Calculated properties

Q: What does hybrid DFT (HSE06) give for the (110) surface of Ru3RhAl4 in P4/mmm (4.2 Å film)?
A: The calculated bandgap energy is 0.00 eV.

Task: estimate the hybrid DFT (HSE06) result for CsAlCl4 in Pnma.
Answer: calculated bandgap energy 6.82 eV

Q: What does DFT-PBEsol give for AgAu2BaGa(100) surface in I-4m2 (6.7 Å thick film)?
A: The calculated bandgap energy is 0.00 eV.

Q: What does HISS give for NiRhY3(010) surface in P21/m (5.9 Å thick film)?
A: The calculated bandgap energy is 0.00 eV.

Task: estimate the hybrid DFT (HSE06) result for a film with its surfaces parallel to the (100) planes of Ag2GaSiSr (approximately 9 Å thick, indexed in the ordered unit cell, with Zn on the outermost Ag sites).
Answer: calculated bandgap energy 0.00 eV

Q: What does DFT (r2SCAN) give for Al3N4Ti(100) surface in I4/mmm (6.2 Å thick film)?
A: The calculated bandgap energy is 0.00 eV.

Task: estimate the hybrid DFT (HSE06) result for C5Hf4V(110) surface in I4/mmm (9.1 Å thick film).
Answer: calculated bandgap energy 0.00 eV

Task: estimate the hybrid DFT (HSE06) result for AgMgSr6(100) surface in I4/mmm (11.4 Å thick film).
Answer: calculated bandgap energy 0.00 eV